Computed values

1. intermediate in the gas-phase ligand metathesis Hf(CH3O)2(CH3)2 + Al(CH3)3 → Hf(CH3O)(CH3)3 + Al(CH3O)(CH3)2, spin singlet, original and newly formed bonds coexisting: ωB97X-D3(BJ) entropy change from the isolated reactants at 298 K and 1 bar -207.6 J/(mol K), Hirshfeld fragment charge (first reactant) 0.10 e
2. complex of F with a Si dangling bond (three Si neighbors) in the vicinity of the Si(001)/HfSiO4 interface, d = 0.6 Å into Si, interface 2: lower Si(001)/HfSiO4: HSE06 hybrid DFT (remark: one site in one model; the site was built around H, so may be tight; a lower structure may be missing; not checked against measurements) energy of passivation with F2 molecules as the source or sink of atoms (EF midway between the Si VBM and CBM, negative if exothermic) -4.88 eV, reaction energy for passivation by HF with release of 1/2 H2 (EF at Si mid-gap, negative = exothermic) -1.97 eV
3. tantalum at the Σ5 (210)[001] symmetric tilt grain boundary in bcc tungsten, areal solute density 1/0.90 nm⁻²: DFT (PBEsol) (remark: the same calculation in r2SCAN missed its lab check) solute segregation energy to the lowest-energy site from a substitutional site in bulk W (negative if bound) -0.28 eV
4. cobalt substituting for aluminum at the coincidence interface between Al-terminated θ-CuAl2(001) and TiN(001), Γ = 1/0.72 atoms/nm², 1:4 interface supercell, twisted by 0°, TiN lattice strained 0.3% and 0.3%: r2SCAN meta-GGA (remark: this method missed its lab check; an idealized interface, with no sites tried inside the TiN) Δ(2γ_int) per solute atom in the Rice-Wang model, solute on the CuAl2 fracture surface (negative = embrittling) 0.52 eV, ΔW_sep/A, solute on the CuAl2 fracture surface 0.12 J m-2
5. reactant complex of the gas-phase abstraction Ni(tmeda)Cl2 + NH2 → Ni(CH3N(CH2)CH2CH2N(CH3)CH3)Cl2 + NH3, doublet; tmeda: tetramethylethylenediamine: ωB97M-V//ωB97X-D3(BJ) (remark: not checked against measurements; spin-contaminated) H_rel (298 K, separated reactants as zero) -72.4 kJ mol⁻¹
6. O vacancy holding one H in amorphous Sn-Zn oxide (Sn:Zn = 2:1), averaged over sites: HSE06 + transition-state theory with r2SCAN prefactors (remark: a learned potential made the glass; not checked against measurements) order of magnitude (log10) of the per-second rate of the lowest-barrier H hop among the metals at 100 °C, charge state +1 -13.0, order of magnitude (log10) of the per-second rate of the lowest-barrier H hop among the metals at 250 °C, charge state +1 -5.7, order of magnitude (log10) of the per-second rate of the lowest-barrier H hop among the metals at 400 °C, charge state +1 -1.6
7. In-Ga-Zn oxide (amorphous, 4:2:3 metal atomic ratio), O atom (bonded to 2 In and 1 Zn; 3.43 Å from the defect) at an O vacancy holding two H (charge 0; as two H on metals; the missing O was bonded to 1 In, 1 Ga and 2 Zn; nearest metals Ga at 1.6 Å, Zn at 1.9 Å, In at 2.5 Å, Zn at 2.7 Å and Zn at 3.4 Å): r2SCAN meta-GGA (remark: such values missed their lab check; a learned potential made the glass) ¹⁷O quadrupole coupling C_Q (eQV_zz/h) 5.36 MHz, electric-field-gradient (EFG) asymmetry η 0.76
8. freestanding (101)-oriented tetragonal HfO2 (P42/nmc) thin film with a thickness of 8 cation layers, hkl in the 3.6 × 3.6 × 5.2 Å cell setting, O → 2 F substitution at a coverage of 4 per 45 Å² on each surface: one-shot HSE06 on r2SCAN+rVV10 orbitals and geometries (remark: not checked against measurements; it may have no barrier to the lower form; only metastable; the k-mesh can miss a band edge) bulk-referenced EA on the higher-vacuum-level side of the slab 4.36 eV, electron affinity χ of the lower-E_vac face, referenced to the bulk conduction band minimum 4.32 eV